First-principles data

Task: estimate the r²SCAN result for BAs (F-43m) with Se on 3.12% of the As sites (1.1×10²¹ cm⁻³) (periodic array of neutral dopants, at the undoped r2SCAN lattice, no spin-orbit coupling) (remark: not checked against measurements).
Answer: EF − EC (undoped host with the same number of electrons in jellium) 0.301 eV

Q: What does LAK on r2SCAN geometries give for As-site-doped AlAs (F-43m) with 3.4×10²⁰ S atoms per cm³ (1.56% of that sublattice) (neutral dopants in a periodic supercell, undoped r2SCAN lattice parameters, without SOC) (remark: not checked against measurements)?
A: The Fermi level position above the conduction band edge of the undoped host in the rigid-band approximation (RBA) at the same electron count is 0.198 eV and the density of states at EF with the host bands unperturbed and EF shifted to give the same electron concentration is 2.8e+21 per eV per cm³.

Task: estimate the TASK on r2SCAN geometries result for Se-site-doped ZnSe (F-43m) with 6.9×10²⁰ Cl atoms per cm³ (3.12% of that sublattice) (neutral dopants in a periodic supercell, undoped r2SCAN lattice parameters, without SOC) (remark: not checked against measurements; the sampled k-points may miss some valleys).
Answer: EF − EC (undoped host with the same number of electrons in jellium) 1.044 eV

Q: What does r²SCAN give for GaP (F-43m) at 6.25% Sn occupancy of the Ga site (1.5×10²¹ Sn atoms per cm³) (neutral dopants in a periodic supercell, undoped r2SCAN lattice parameters, without SOC) (remark: not checked against measurements; the sampled k-points may miss some valleys)?
A: The EF − EC (undoped host with the same number of electrons in jellium) is 0.313 eV.

Task: estimate the HSE06 on r2SCAN geometries result for cubic BN (F-43m) doped with Se on 1.56% of the N sites (1.3×10²¹ cm⁻³) (neutral dopants in a periodic supercell, undoped r2SCAN lattice parameters, without SOC) (remark: not checked against measurements).
Answer: EF − EC (undoped host with the same number of electrons in jellium) 0.505 eV

Task: estimate the r²SCAN result for SnO2 (tetragonal, P42/mnm) with 2.08% P occupancy of the Sn site (5.7×10²⁰ cm⁻³) (neutral dopants in a periodic supercell, undoped r2SCAN lattice parameters, without SOC) (remark: not checked against measurements).
Answer: Fermi level relative to the conduction band minimum 0.908 eV

Task: estimate the LAK on r2SCAN geometries result for diamond (Fd-3m) with As on 1.56% of the C sites (2.8×10²¹ cm⁻³) (periodic array of neutral dopants, at the undoped r2SCAN lattice, no spin-orbit coupling) (remark: not checked against measurements).
Answer: EF − EC (undoped host with the same number of electrons in jellium) 0.411 eV

Task: estimate the HSE06 on r2SCAN geometries result for GaAlAs2 (P-4m2) with Si on 6.25% of the Ga sites (6.8×10²⁰ cm⁻³) (ordered alloy, periodic array of neutral dopants, at the undoped r2SCAN lattice, no spin-orbit coupling) (remark: not checked against measurements).
Answer: Fermi level position above the conduction band edge of the undoped host in the rigid-band approximation (RBA) at the same electron count 0.400 eV and density of states at EF with the host bands unperturbed and EF shifted to give the same electron concentration 4.9e+21 per eV per cm³

Q: What does LAK on r2SCAN geometries give for ZnSe (F-43m) with Al on 1.56% of the Zn sites (3.4×10²⁰ cm⁻³) (periodic array of neutral dopants, at the undoped r2SCAN lattice, no spin-orbit coupling) (remark: not checked against measurements)?
A: The Fermi level position above the conduction band edge of the undoped host in the rigid-band approximation (RBA) at the same electron count is 0.802 eV and the density of states at EF with the host bands unperturbed and EF shifted to give the same electron concentration is 9.2e+20 per eV per cm³.

Q: What does TASK on r2SCAN geometries give for MgZnO2 (Pmc2₁) with Ce replacing 3.12% of the Mg atoms, a dopant density of 6.6×10²⁰ cm⁻³ (periodically doped ordered alloy, neutral impurities, r2SCAN cell parameters from before doping, excluding SOC) (remark: not checked against measurements)?
A: The EF − EC (undoped host with the same number of electrons in jellium) is 0.691 eV.